{"compound": "near-interface Si vacancy in SiO2/Si0.75Ge0.25(001) with the Si0.75Ge0.25 strained to match Si", "system": "3.5 Å into the Si0.75Ge0.25 from interface 1", "method": "HISS", "remark": "one site in one model; a nearby site is lower; a lower state of another sort isn't counted; includes a wider rearrangement of the stack; the same calculation in HSE06 missed its lab check", "Et − Ev (0/-1), Si0.75Ge0.25 [eV]": 0.64, "Et − Ev (-1/-2), Si0.75Ge0.25 [eV]": 1.14}
{"compound": "bare Co(0001)", "system": "band of the C-C stretch of CH bonded to two C (mixed with the bend of CH bonded to two C and Co; the 4th highest in wavenumber of 4 such; one mode per cell) at the reacting site after the step aniline → NHPh* + H* (aniline dissociates at a bond to H), 0.8 nm² cell", "method": "PBEsol", "remark": "the product may have lower forms", "average bond length for the stretching mode [Å]": 1.443}
{"compound": "Hf0.75Zr0.25O2 with the monoclinic P21/c structure and 6.25% cationic substitution by Si", "system": "stress-free, one quasi-random Hf23Zr7Si2O64 cell", "method": "r²SCAN", "average clamped static dielectric constant": 17.8, "smallest principal static relative permittivity, strain-clamped": 15.1, "ε2^S (static, ε1^S ≤ ε2^S ≤ ε3^S, principal values)": 18.0, "largest principal static dielectric constant at fixed strain": 20.2}
{"compound": "clean Ru(0001) surface", "system": "band of the skeletal bend at N bonded to two C and Ta (mixed with the Ta-N stretch of N bonded to two C and Ta; rock of CH3 bonded to N; one mode per cell) at the reacting site after the step Ta(NMe2)5 → Ta(NMe2)4* + NMe2*, 1.0 nm² cell", "method": "rev-vdW-DF2", "remark": "such values missed their lab check in r2SCAN+rVV10; the product may have lower forms", "harmonic frequency ω [cm^-1]": 515}
{"compound": "13.1 Br atoms nm⁻² on initially bare Si0.5Ge0.5(100) with p(2×2) buckled dimers", "system": "removal of one surface atom as GeBr4(g), 1.23 nm² cell", "method": "r²SCAN+rVV10", "remark": "not checked against measurements; a rebuilt layer, which a real surface needn't reach; an upper bound; one random arrangement of the alloy", "removal energy of the most easily removed site found, with surface species providing any ligands [eV]": 2.38}
{"compound": "alpha-quartz SiO2", "space_group": "P3221, no. 154", "system": "Te at the O position, charge +1, spin 1/2, about C1 symmetry, nucleus: O with 2 Si at 1.62 to 1.63 Å, 3.12 Å from the atom with the most spin", "method": "r²SCAN on HSE06 geometries", "remark": "in a test radical the isotropic part was over 25% off the all-electron value", "¹⁷O isotropic hyperfine coupling constant [MHz]": -26.1, "¹⁷O anisotropic HFCC A_aniso (A∥ = A_iso + 2A_aniso) [MHz]": -5.91}
{"compound": "CdTe", "system": "Ge at the Cd position, net spin 0 μB at charge +2 and 1 μB at charge +1", "method": "DD-r²SCAN", "(2+/1+) thermodynamic transition level above the valence band edge [eV]": 0.59, "(2+/1+) thermodynamic transition level below the conduction band edge [eV]": 1.21}
{"compound": "Ru diffusion along the Σ3 (111)[1-10] symmetric tilt grain boundary in fcc Ir", "method": "RPBE", "remark": "the same calculation in r2SCAN missed its lab check; not relaxed in its magnetic state", "activation energy in the easiest direction minus the bulk value [eV]": -0.72, "difference between grain-boundary and bulk activation energies plus segregation energy (lowest-barrier direction) [eV]": -0.75}
{"compound": "the reaction MoO2(acac)2* + O* → MoO2(acac)* + CH3C(O)2CHC(CH3)O* on Mo(110) precovered with 4.6 O per nm²", "system": "1.75 nm² cell, acac: acetylacetonate", "method": "r²SCAN+rVV10//rev-vdW-DF2", "remark": "the same calculation in rev-vdW-DF2 missed its lab check on clean surfaces' barriers; the barrier may be too high, as the path starts above the reactants' lowest state; the path may rise further; only an estimate, as no saddle converged", "transition-state energy relative to the separately adsorbed reactants [eV]": 3.03}
{"compound": "AlN", "system": "pair made of B at the Al position and C at the N position, charge 0, spin 1/2, about C1 symmetry, nucleus: B with 1 C at 1.65 Å and 3 N at 1.66 to 1.69 Å, part of the defect, 1.65 Å from the atom with the most spin", "method": "HSE06", "remark": "in a test radical the isotropic part was over 25% off the all-electron value", "smallest-magnitude ¹¹B A-tensor principal component [MHz]": -17.4, "¹¹B principal hyperfine component A2 (intermediate in magnitude) [MHz]": -20.8, "¹¹B principal hyperfine component Azz (largest in magnitude) [MHz]": -22.1, "core spin-polarisation contribution to the ¹¹B Fermi contact term [MHz]": 1.92}
{"compound": "amorphous indium gallium zinc oxide with an atomic ratio of In:Ga:Zn = 3:2:1", "system": "Zn atom (bonded to 3 O; to 4 O without the defect; 2.51 Å from the defect) at an O vacancy (charge 0; the missing O was bonded to 1 In, 1 Ga and 2 Zn; nearest metals Ga at 1.7 Å, Zn at 2.0 Å, In at 2.4 Å, Zn at 2.5 Å and Ga at 3.2 Å)", "method": "r²SCAN", "remark": "not checked against measurements; a learned potential made the glass; with the core hole its sign may differ", "Zn 1s binding energy shift without final-state effects, relative to the Zn average in the defect-free film [eV]": 0.24, "defect-induced initial-state shift in the Zn 1s binding energy of the same atom [eV]": 0.34}
{"compound": "amorphous Ga-Zn oxide (Ga:Zn = 2:1)", "system": "Zn atom (bonded to 4 O; 3.25 Å from the defect) at an O vacancy (charge 0; the missing O was bonded to 3 Ga; nearest metals Ga at 1.4 Å, Ga at 1.9 Å, Ga at 2.7 Å, Zn at 3.2 Å and Ga at 3.5 Å)", "method": "r²SCAN", "remark": "such values missed their lab check; a learned potential made the glass", "QCC C_Q for Zn-67 [MHz]": 12.8, "electric field gradient asymmetry parameter": 0.56}